| Crystal | Space group | System | Theory | Remark | Calculated electronic band gap [eV] | experimental value |
|---|---|---|---|---|---|---|
| zinc sulphide (ZnS) | P3m1 | -3.6% [0001] uniaxial strain | revTPSS | - | 2.28 | unstrained ZnS (zincblende, F-43m): band gap = 3.7 eV (300 K) |
| BaSrZr2O6 | P4/mmm | +2.4% [001] uniaxial strain | TPSS | - | 3.26 | - |
| NaLaZr2O6 | Imm2 | +2% [010] uniaxial strain, lateral dimensions fixed | GGA-PBEsol | - | 3.77 | - |
| Pb2TiSnO6 | Pmm2 | - | GW (G₀W₀@PBE) | doubtful: the step to a band edge, which was taken from another method's bands, may not hold here | 3.64 | - |
| Cr3Si-type Mo3Os | - | +2.4% isotropic strain within the (001) plane | optB86b-vdW | - | 0.00 | unstrained Mo3Os (A15, Pm-3n): band gap = 0 eV (a metal, no gap) |
| HfZr2TiO8 | P-4m2 | at 4 GPa | GGA-PBE | - | 2.36 | - |
| calcium hydride (CaH2) | P4_2/nmc | at 16 GPa | r2SCAN0 | - | 1.43 | - |
| Nb2ZrMoO8 | Pmm2 | +1.5% [010] uniaxial strain | revPBE | - | 0.00 | - |
| GeSi2O6 | C222 | - | r2SCANh | - | 5.92 | - |
| ordered Sn0.5Ge0.5 | P6_3/mmc | at 4 GPa | r2SCAN meta-GGA | - | 0.00 | - |
| BaB2S4 | Cc | - | r2SCAN meta-GGA | - | 3.01 | - |
| LaMnZn2 | P4/mmm | -3% [100] uniaxial strain | DFT-LDA | - | 0.00 | - |